DFT results

β-gallia, vacancy on the Ga sublattice paired with a N-on-O substitution, Ga site with 4 O neighbours at a mean 1.84 Å and O site with 3 Ga neighbours at a mean 1.87 Å, magnetic moment 0 μ_B at q = +2 and 1 μ_B at q = +1 | DD-r2SCAN (remark: one charge is never the lowest (negative U); the same atoms are lower as another defect; it has rearranged away from the named sites; the host also self-traps holes; such values missed their lab check) | vertical emission energy if radiative (hole capture at charge +1) 1.44 eV | vertical photoionization energy (hole release from charge +2) 4.92 eV
reaction SiHCl3* → SiCl3* + H* on Si-terminated IrSi(011) (axes b < a < c) precovered with 2.5 CH2CHCH2 per nm², slab area 1.57 × 10⁻¹⁴ cm² per cell | harmonic transition-state theory on RPBE//rev-vdW-DF2 (remark: the saddle has no imaginary mode on a rigid slab; may be too fast, as any rise to the separated fragments isn't counted) | log10 of the reaction probability per collision from the gas (300 °C, if the layer doesn't block it) -17.9
amorphous indium gallium zinc oxide with an atomic ratio of In:Ga:Zn = 5:1:3, O atom (bonded to 3 In and 1 Ga at 2.14 to 2.22 Å), no defects, quench #6 | r2SCAN meta-GGA (remark: such values missed their lab check; a learned potential made the glass; the sign means little, as η is near 1) | quadrupole coupling C_Q of ¹⁷O 1.77 MHz | field-gradient asymmetry η 0.97
hexagonal vanadium disilicide (VSi₂) in P6₂22, no. 180, migration of the B interstitial | RPBE on rescaled r2SCAN geometries (remark: not checked against measurements; reaching this path from the most stable site may cost more) | migration barrier for diffusion in three dimensions (without zero-point energy) 2.17 eV | migration barrier for diffusion in three dimensions (with zero-point energy from r2SCAN) 2.13 eV
the reaction HCHO* → CH2* + O* on Ir(111) precovered with 7.8 Cl per nm², 1.03 nm² cell | harmonic transition-state theory on rev-vdW-DF2 (remark: this method missed its lab check on clean surfaces' barriers; the layer rearranges into a higher form than its reference, and a lower one may exist; an adsorbed state may be short-lived; the barrier may be too high, as the path starts above the reactants' lowest state; the search may have missed a lower arrangement of the layer; a lower path, on which other bonds change too, may exist) | log10 of the forward rate constant in s⁻¹ (200 °C) -9.2 | log10 of the forward rate constant in s⁻¹ (300 °C) -5.4 | log10 of the forward rate constant in s⁻¹ (400 °C) -2.7
diamond cubic Si in Fd-3m, Ag on Si's site next to interstitial H, charge 0, spin 1, about C3v symmetry, nucleus: Si with 4 Si at 2.34 to 2.36 Å, 5.81 Å from the atom with the most spin, mean of 3 alike | DD-PBE0 on HSE06 geometries (remark: not fully relaxed; the isotropic part lacks core polarization) | isotropic ²⁹Si hyperfine coupling a -3.76 MHz | axial ²⁹Si hyperfine coupling b (A∥ = a + 2b) -0.68 MHz
hexagonal titanium (Ti) in P6₃/mmc, no. 194, migration of the Ni interstitial | PBEsol on r2SCAN geometries (remark: not checked against measurements; activation energies built on it missed their lab check) | migration barrier (along [001]) 0.11 eV
the reaction C2H5* → CH3CH* + H* on Al-terminated NiAl(100) | RPBE//rev-vdW-DF2 (remark: not checked against measurements) | reaction energy (each species adsorbed separately) -0.05 eV
NiCl₂(101̄4) with a single extra NiCl₂ formula unit, reaction Ni* + TMEDA(g) → Ni(TMEDA)* (TMEDA = tetramethylethylenediamine) at the added Ni atom (originally bonded to 4 Cl), periodic surface cell, 1.44 nm² in area | HSE06-D3(BJ)//r2SCAN+rVV10 (remark: not checked against measurements) | reaction energy of the ligand's uptake -2.72 eV
amorphous HfO₂ with 6.7 OH per nm², then with OH replaced by Cl at 6.7 per nm², recoil ejection of HfCl from the surface, 15.26 eV kick of the HfCl group as a whole away from the surface along its normal, attached through 2 Hf-O and 3 Hf-Cl bonds, Hf 2.37 Å below the topmost atom, 1.19 nm² cell at 0 K, one trajectory | r2SCAN molecular dynamics (remark: a learned potential made the glass) | gain in potential energy (at 158.71 fs) 10.57 eV | gain in potential energy (at 197.01 fs) 10.37 eV | gain in potential energy (at 240.72 fs) 11.07 eV
free-standing Hf₀.₅Zr₀.₅O₂ slab (parent phase: polar orthorhombic Pca21, orientation: (100), cation layers: 6), polar axis c, Hf and Zr in alternate planes, 1×2 cell, bare, doped with 1 N for O and 1 F for O per 51 Å² cell, dopants in the middle layers | r2SCAN on r2SCAN+rVV10 geometries (remark: not checked against measurements; the doped film is only metastable) | solution energy (taking up HF and NH3 and giving off H2O) 1.953 eV per N
aqueous oxalic acid attack breaking the Ge-O bond of Ge(OH)₃-OGe(OH)₃ (GeO₂ cluster model), 3 additional explicit water molecules, 1 M etchant, associative mechanism | ωB97M-V/SMD//B3LYP-D4 (remark: this method missed its lab check) | Gibbs energy of the fourth transition state relative to the separated reactants (H transfer, 25 °C) 13.1 kJ/mol | Gibbs energy of the fourth intermediate relative to the separated reactants (adduct, 25 °C) 7.7 kJ/mol | Gibbs energy of the fifth transition state relative to the separated reactants (2 H transfers, 25 °C) 26.2 kJ/mol | Gibbs energy of the fifth intermediate relative to the separated reactants (adduct, 25 °C) 17.7 kJ/mol | Gibbs energy of the product complex relative to the separated reactants (25 °C) 7.7 kJ/mol
polar orthorhombic (Pca21) Hf0.5Zr0.5O2 with Ca on 6.25% of the cation sites and compensating vacancies on 3.12% of the O sites, clamped to the polar phase's (111) plane at 0% biaxial strain, in its own lowest orientation, one quasi-random Hf15Zr15Ca2O62 cell | r2SCAN+rVV10 | mean Bader charge of Ca 1.58 e | mean Bader charge of Hf 2.72 e | mean Bader charge of Zr 2.68 e | mean Bader charge of O -1.36 e
zinc(II) selenide (ZnSe), Sn-on-Zn substitution, net magnetization 0 μB (q = +2), 1 μB (q = +1) | r2SCAN meta-GGA | mass-weighted displacement ΔQ between the charge states (+2/+1) 2.96 amu^½ Å | largest displacement of an atom between the charge states (+2/+1) 0.14 Å
BiSbTe3 in P2/m, W on Sb's site, an ordered alloy | r2SCAN+rVV10 | Bader charge of the W atom (defect charge 0) 0.88 e
bare (0001)-oriented β-Si₃N₄ surface, C atom (bonded to H and 2 C, and to Si of the surface; C-C 1.48 Å, C-surface Si 1.93 Å) of adsorbed MgCp2 (with a ligand detached from its metal), coverage 0.67 × 10¹⁴ cm⁻² | r2SCAN on r2SCAN+rVV10 geometries (remark: the surface is metastable, as it has a lower form; partly dissociated, with a bond stretched by over 18%; at best metastable, as a reacted form is lower) | Bader charge of C (ground state) -0.59 e | Bader charge of C (with the core hole, counting its charge) -1.41 e | adsorbate's gain of Bader electrons with the core hole (which overstates the charge transfer) 0.23
amorphous indium gallium zinc oxide with an atomic ratio of In:Ga:Zn = 4:1:1, O atom (bonded to 3 In and 1 Zn at 2.00 to 2.17 Å), no defects, quench #6 | r2SCAN meta-GGA (remark: such values missed their lab check; a learned potential made the glass) | quadrupole coupling C_Q of ¹⁷O 1.93 MHz | field-gradient asymmetry η 0.63
amorphous indium-zinc oxide (1:5 In:Zn), O atom (bonded to 4 Zn; 2.82 Å from the defect) at an O vacancy holding one H (charge -1; as H on metal; the missing O was bonded to 1 In and 3 Zn; nearest metals Zn at 1.6 Å, Zn at 1.9 Å, In at 2.1 Å, Zn at 2.5 Å and Zn at 3.1 Å) | HSE06 on r2SCAN geometries (remark: such values missed their lab check; a learned potential made the glass; it may ionize in a larger cell; metals trap two of the electrons, and in HSE06 such forms are almost never as stable as charge +1) | quadrupole coupling C_Q of ¹⁷O 1.85 MHz
the aqueous cleavage of the Si-N bond of Si(OH)3-NHSiH3 (a cluster model of silicon nitride) by F⁻, 6 further explicit waters, etchant at 1 mol/L, associative path | ωB97M-V/C-PCM//B3LYP-D4 (remark: this method missed its lab check) | Gibbs energy of the reactant complex relative to the separated reactants (25 °C) 0.5 kJ/mol | Gibbs energy of the first transition state relative to the separated reactants (Si-F forms, 25 °C) 31.7 kJ/mol | Gibbs energy of the first intermediate relative to the separated reactants (adduct, 25 °C) 18.2 kJ/mol | Gibbs energy of the second transition state relative to the separated reactants (H transfer, 25 °C) 47.2 kJ/mol | Gibbs energy of the second intermediate relative to the separated reactants (adduct, 25 °C) 38.3 kJ/mol | Gibbs energy of the third intermediate relative to the separated reactants (adduct, 25 °C) 32.5 kJ/mol
the reaction SiCl2N(CH3)2* → N(CH3)2* + SiCl2* on Si/Ti-terminated Ti5Si3(0001) | rev-vdW-DF2 (remark: this method missed its lab check; the program warned about an electronic state) | activation barrier from the adsorbed reactant 1.38 eV
heavily doped SiGe (F-43m) with 3.12% substitution of Si by Mn ([Mn] = 7.3×10²⁰ cm⁻³), long-range-ordered alloy, regularly spaced neutral dopants, constrained to the pristine r2SCAN cell, no SO coupling | HSE06 on r2SCAN geometries (remark: not checked against measurements) | magnetic moment per dopant 3 μB | magnetic moment on Mn 4.01 μB | magnetic moment on Mn's neighbors -0.52 μB
third intermediate in the aqueous cleavage of the Si-N bond of SiF2-NH in the ring SiF2NH(SiH2NH)3 (a cluster model of silicon nitride) by HF2⁻, 3 further explicit waters, etchant at 1 mol/L, associative path; at this point: adduct | B3LYP-D4/C-PCM | Si-N distance (bond to the leaving group) 1.832 Å
single Co adatom on Ta(110) with W in a quarter of its top layer | r2SCAN+rVV10 (remark: not checked against measurements; functionals disagree on its spin; the added element's arrangement is assumed) | hopping diffusion barrier in the easiest direction 0.776 eV
interstitially incorporated Hf in amorphous Si₃N₄, q = 0, ensemble mean over amorphous models, lowest-energy site in each | DD-PBE0 on r2SCAN geometries (remark: not checked against measurements; a learned potential made the glass; the guest binds to a flaw of the glass in some cells) | solution energy (against a free Hf atom) -6.78 eV
cubic Zn₄SeS₃ in P4̄3m, no. 215, Cu-on-Zn substitution, ordered phase of the alloy | DD-RSH-CAM (remark: this method missed its lab check on levels) | emission width at 300 K (hole capture at charge -1) 0.29 eV
diffusion of the interstitial H along the (10-12) twin boundary in WC-type TaN | r2SCAN meta-GGA (remark: not checked against measurements) | migration barrier (along [1-210]) 0.65 eV | migration barrier (along [10-1-1]) 2.50 eV | migration barrier in the easiest direction minus the bulk's -1.49 eV | migration barrier in the easiest direction minus the bulk's, plus the segregation energy -2.80 eV
surface reaction CF₃C(O)₂CC(CF₃)O_ads → CC(CF₃)O_ads + CF₃C(O)O_ads over Rh(100) | optB88-vdW//rev-vdW-DF2 (remark: the same calculation in rev-vdW-DF2 missed its lab check) | activation barrier from the adsorbed reactant 0.64 eV
clean TiN(100), P atom (in C4H10O3P; bonded to 3 O and C) of reacted BuPO3H2 (split into C4H10O3P (on Ti) and H (on Ti)), coverage 0.56 × 10¹⁴ cm⁻² | r2SCAN+rVV10 (remark: other products may be lower) | shortest bond length P-O 1.53 Å | longest bond length P-O 1.57 Å | bond length P-C 1.80 Å | height above the adsorbate-free surface's top heavy atom 2.8 Å
amorphous indium-gallium oxide (3:1 In:Ga), O atom (bonded to 3 In; to 4 In without the defect; 2.73 Å from the defect) at an O vacancy holding one H (charge -1; as H on metal; the missing O was bonded to 4 In; nearest metals In at 1.7 Å, In at 2.3 Å, In at 2.4 Å, In at 2.7 Å and In at 3.2 Å) | HSE06 on r2SCAN geometries (remark: such values missed their lab check; a learned potential made the glass; it may ionize in a larger cell; metals trap two of the electrons, and in HSE06 such forms are almost never as stable as charge +1; the sign means little, as η is near 1) | quadrupole coupling C_Q of ¹⁷O -3.11 MHz
RuAl(110) at a terrace Cl density of 1.0 per nm², etch step *Ru + *Cl → RuCl(g) (the Ru is an adatom, and takes Cl from the terrace), periodic surface cell, 1.00 nm² in area | transition-state theory on rev-vdW-DF2//r2SCAN+rVV10 (remark: not checked against measurements; its electronic state is in doubt; r2SCAN+rVV10's magnetism here may be an artefact; the products lie above the transition state) | log10 of the rate constant of crossing the barrier in s⁻¹ (25 °C) 8.0 | log10 of the rate constant of crossing the barrier in s⁻¹ (250 °C) 10.1 | log10 of the rate constant of crossing the barrier in s⁻¹ (600 °C) 11.3
amorphous gallium-zinc oxide (1:5 Ga:Zn), Zn atom (bonded to 4 O; 3.41 Å from the defect) at an O vacancy (charge 0; the missing O was bonded to 1 Ga and 3 Zn; nearest metals Zn at 1.4 Å, Zn at 1.8 Å, Zn at 1.9 Å, Ga at 3.0 Å and Zn at 3.4 Å) | HSE06 on r2SCAN geometries (remark: such values missed their lab check; a learned potential made the glass; includes a lasting rearrangement of the glass) | quadrupole coupling C_Q of ⁶⁷Zn 31.6 MHz
magnesium aluminum oxide spinel, Fe in an interstitial position | r2SCAN meta-GGA (remark: a lower state may be missing) | local moment on the Fe atom (charge +2, in its PAW sphere) 3.54 μB | local moment on the Fe atom (charge +1, in its PAW sphere) 2.79 μB | local moment on the Fe atom (charge 0, in its PAW sphere) 1.91 μB | local moment on the Fe atom (charge -1, in its PAW sphere) 1.08 μB